CuAl2-type AgIn₂, Ni_In, 1 in 16
functional: r²SCAN
lattice constant a: 6.906 Å
lattice constant c: 5.611 Å
mean distance from the doped site to its 15 nearest neighbours: 3.391 Å
change in volume per atom: -0.807 %

DyPtGa in Pnma
functional: PBEsol
lattice constant a: 6.810 Å
lattice constant b: 4.378 Å
lattice constant c: 7.636 Å
density: 12.46 g/cm³
mean distance to the nearest neighbour: 2.683 Å
shortest distance between two atoms: 2.583 Å